First-principles data

Crystal; Symmetry; System; Functional; Result; measured
Bi2S3; -; sheet; HSE06+D3(BJ); CBM depth below vacuum 5.11 eV; -
HfZrW2N4; P-3m1; 2 + 2 superlattice; GGA-PBE; "D_calc 12.96 g/cm^3; avg. NN distance rNN 2.228 Å; a 2.946 Å; c lattice constant 23.64 Å; average distance from Hf to its 6 nearest neighbors 2.280 Å; average distance from Zr to its 6 nearest neighbors 2.323 Å"; -
CuAu-ordered In0.5Ga0.5Sb; -; -; GGA-PBE; calculated bandgap 0.00 eV; In0.5Ga0.5Sb (alloy, F-43m): band gap 0.43 eV
orthorhombic ordered In0.25Al0.75As0.5P0.5; Amm2, #38; superlattice with a 1 + 1 repeat; GGA-PBEsol; calculated bandgap 1.11 eV; -